When an O atom (neighbours Ga at 1.86 Å (which has 5 O), Zn at 1.93 Å (4 O), Zn at 1.98 Å (5 O)) in amorphous InGaZnO₄ (defect-free, quenched sample 6, 1 eV broadening, energy scale calibrated to ZnO's measured peak) is calculated with r2SCAN with a full core hole (remark: not checked against measurements; a learned potential made the glass), the absolute height of the 1st of 3 peaks in the oxygen K-edge absorption spectrum is 1.18 Mb, the O K-edge absorption cross section at the 2nd of 3 peaks is 0.88 Mb and the σ_abs at the 3rd of 3 O K-edge peaks is 0.40 Mb. When the removal of one surface atom as AlCl3(g) on clean Al(111) surface after uptake of 4.8 Cl atoms/nm² (0.83 nm² cell) is calculated with r2SCAN+rVV10 (remark: not checked against measurements; a rebuilt layer, which a real surface needn't reach; an upper bound), the lowest-energy removal cost among the sites examined, any ligands taken off the surface is 1.23 eV. When the gas-phase formation of Nb(HCOO)F₄ and HF from NbF₅ and HCOOH by protonolysis is calculated with ωB97X-D3(BJ), the change in entropy from reactants to products at 298 K and 1 bar is -25.2 J/(mol K) and the zero-point energy correction to the reaction enthalpy is -6.5 kJ mol⁻¹. We ran DFT-HSE06 on a germanium interstitial (Geᵢ) in germanium (at the measured lattice, charge +1, spin 1/2, about Cs symmetry, nucleus: Ge with 4 Ge at 2.41 to 2.44 Å, 7.33 Å from the atom with the most spin) (remark: this charge is never the stable one; the isotropic part lacks core polarization) and found that its germanium-73 hyperfine tensor eigenvalue closest to zero is -7.48 MHz, its ⁷³Ge hyperfine principal value A2 (ordered by magnitude) is -7.78 MHz and its largest-magnitude principal value of the ⁷³Ge hyperfine tensor is -12.2 MHz. We ran DFT-HSE06 on wurtzite ZnO with Mg on 25% of the cation sites, with the dopants confined to every second basal plane (stress-free, Zn36Mg12O48 cell) (remark: not checked against measurements) and found that its unit-cell dimension a is 3.255 Å and its cell length c is 5.188 Å. When *AlFI → *AlF + *I on Al₃Ta(110) (Al-terminated) is calculated with optB88-vdW//rev-vdW-DF2 (remark: this method puts whole depositions too far uphill), the ΔEr (each adsorbed species calculated separately) is 0.47 eV. When As on Ga's site next to O on As's site in zinc-blende GaAs (F-43m) (in its lowest form at each charge) is calculated with DFT-r2SCAN, the relaxation volume in charge state +1 with the Fermi level at the valence band maximum is -15.2 Å^3, the V_rel (q = +1, EF = CBM) is 2.6 Å^3, the linear strain dependence of the formation energy under in-plane biaxial tension on (001), defect charge +1, Fermi level pinned at the valence band edge is 79 meV/%, the minimum ∂E_form/∂ε over orientations, uniaxial tension along [110] with lateral relaxation, charge state +1, Fermi level at Ev is -27 meV/% and the maximum strain derivative of the defect formation energy over orientations, uniaxial tension along [110], charge state +1, Fermi level at the VBM is 104 meV/%. We ran r2SCAN+rVV10 on HfCl₄/β-Si₃N₄(10-10) with 4.5 NH₂ and 4.5 NH per nm² (coverage 0.76 per nm², intact) and found that its substrate deformation energy E_def,sub is 1.07 eV, its molecular deformation energy on adsorption is 1.36 eV, its ΔE_int of the deformed adsorbate and slab is -4.56 eV, its change in nonlocal dispersion energy on adsorption is -0.40 eV, its ΔZPE_ads is 0.01 eV and its highest harmonic ν̃ of the adsorbate is 347 cm⁻¹.